{"compound": "GaAs", "space_group": "F-43m", "system": "ordered alloy with Y on 1 of 8 Ga sites, neutral Ga7YAs8 cell of symmetry F-43m, in tension along [111], other stresses relaxed", "method": "r2SCAN", "interatomic distance of the most elongated Ga-As neighbor pair at 0% strain in tension [Å]": 2.514, "interatomic distance of the most elongated Ga-As neighbor pair at 1% strain in tension [Å]": 2.534, "interatomic distance of the most elongated Ga-As neighbor pair at 2.5% strain in tension [Å]": 2.566, "interatomic distance of the most elongated Ga-As neighbor pair at 5% strain in tension [Å]": 2.628, "interatomic distance of the most elongated Ga-As neighbor pair at 7.5% strain in tension [Å]": 2.706, "interatomic distance of the most elongated Ga-As neighbor pair at 10% strain in tension [Å]": 2.805}